First-principles data

Formula  Method  Remark  Vibrational thermal conductivity at 300 K [W/(m K)]
FeNiB metallic glass (atomic ratio Fe:Ni:B = 73:7:20)  r²SCAN  a learned potential made the glass; this method failed its lab check  0.94
FeCoY metallic glass (atomic ratio Fe:Co:Y = 69:18:13)  r²SCAN  a learned potential made the glass; this method failed its lab check  0.74
CoB metallic glass (atomic ratio Co:B = 84:16)  r²SCAN  a learned potential made the glass; this method failed its lab check  0.96
amorphous Cu34Zr23P22Fe21  r²SCAN  a learned potential made the glass; this method failed its lab check  0.60
CoZrBP metallic glass (atomic ratio Co:Zr:B:P = 82:7:6:5)  r²SCAN  a learned potential made the glass; some cells are partly ordered; this method failed its lab check  0.87
amorphous Fe62P17Co14Ni7  r²SCAN  a learned potential made the glass; some cells are partly ordered; this method failed its lab check  0.91
amorphous Co57Fe28B8Zr7  r²SCAN  a learned potential made the glass; this method failed its lab check  0.89
CoB metallic glass (atomic ratio Co:B = 85:15)  r²SCAN  a learned potential made the glass; this method failed its lab check  0.98
amorphous Co74Zr11Al10Si5  r²SCAN  a learned potential made the glass; this method failed its lab check  0.84
Mn3B metallic glass  r²SCAN  a learned potential made the glass; this method failed its lab check  0.80
FeCrB metallic glass (atomic ratio Fe:Cr:B = 52:25:23)  r²SCAN  a learned potential made the glass; this method failed its lab check  0.87
a-Co₆₅Fe₁₅Ta₇B₁₃ (at.%)  r²SCAN  a learned potential made the glass; this method failed its lab check  0.79
amorphous Fe80B15Zr5  r²SCAN  a learned potential made the glass; this method failed its lab check  0.87
CoFeP metallic glass (atomic ratio Co:Fe:P = 44:36:20)  r²SCAN  a learned potential made the glass; this method failed its lab check  0.87
Co6Fe3B metallic glass  r²SCAN  a learned potential made the glass; this method failed its lab check  0.95
amorphous Fe75Co15B10  r²SCAN  a learned potential made the glass; some cells are partly ordered; this method failed its lab check  1
TaCaFeAu metallic glass (atomic ratio Ta:Ca:Fe:Au = 64:16:11:9)  r²SCAN  a learned potential made the glass; the alloy has partly unmixed; this method failed its lab check  0.37
CoBPC metallic glass (atomic ratio Co:B:P:C = 82:6:5:7)  r²SCAN  a learned potential made the glass; this method failed its lab check  0.92
FeZrCoP metallic glass (atomic ratio Fe:Zr:Co:P = 72:13:6:9)  r²SCAN  a learned potential made the glass; this method failed its lab check  0.76
CoHfZr metallic glass (atomic ratio Co:Hf:Zr = 81:10:9)  r²SCAN  a learned potential made the glass; this method failed its lab check  0.69
FeNiSiP metallic glass (atomic ratio Fe:Ni:Si:P = 67:5:10:18)  r²SCAN  a learned potential made the glass; this method failed its lab check  0.84
NiCoTa metallic glass (atomic ratio Ni:Co:Ta = 55:34:11)  r²SCAN  a learned potential made the glass; some cells are partly ordered; this method failed its lab check  0.82
amorphous Fe50Ni25P25  r²SCAN  a learned potential made the glass; this method failed its lab check  0.80
amorphous Co62P24Y8Si6  r²SCAN  a learned potential made the glass; this method failed its lab check  0.69